{"formula": "SiCl4 on MnP-type RhSi(011), Si-terminated, in the b < a < c axis setting", "xc": "detailed balance with unit sticking on optB88-vdW//rev-vdW-DF2", "remark": "the same calculation in rev-vdW-DF2 missed its lab check on binding energies", "log10 of the desorption rate constant in s⁻¹ at 200 °C": 10.4, "log10 of the desorption rate constant in s⁻¹ at 300 °C": 11.2, "log10 of the desorption rate constant in s⁻¹ at 400 °C": 11.7}
{"formula": "MoI3 on Mo(321)", "xc": "detailed balance with unit sticking on rev-vdW-DF2", "remark": "this method missed its lab check on binding energies; a bond is so stretched that an adsorbate may be little more than its pieces; some starts fell apart, so it may be short-lived", "log10 of the desorption rate constant in s⁻¹ at 200 °C": -69.3, "log10 of the desorption rate constant in s⁻¹ at 300 °C": -54.0, "log10 of the desorption rate constant in s⁻¹ at 400 °C": -43.4}